Ti2CN (I41/amd), O trapped at a vacancy of N, O next to 6 Ti | r²SCAN | lowest of the three local vibrational mode energies of O (host atoms fixed): 47 meV | O LVM energy (middle of 3 modes, fixed host): 47 meV | highest O vibrational frequency ħω in the rigid-lattice approximation: 49 meV